PdNi₃GeSi₃ (Pm, #6), -1% biaxial strain in the (100) plane / r2SCAN / longest Ge bond length in the first coordination shell 2.684 Å / strain perpendicular to the (100) plane 0.870 %
Ti₃MoSi₃Ge (Pmm2, #25), +1.2% biaxial strain in the (001) plane / PBEsol / longest Ge bond length in the first coordination shell 2.917 Å / strain perpendicular to the (001) plane -1.183 %
IrNiGeSi (Pm), -0.75% biaxial strain in the (001) plane / PBEsol / longest Ge bond length in the first coordination shell 2.774 Å / strain perpendicular to the (001) plane 0.821 %
Ti4Si3Ge (Fmmm), -2.4% uniaxial strain along [001] / r2SCAN / longest Ge bond length in the first coordination shell 2.836 Å / average strain perpendicular to the loading direction 0.723 %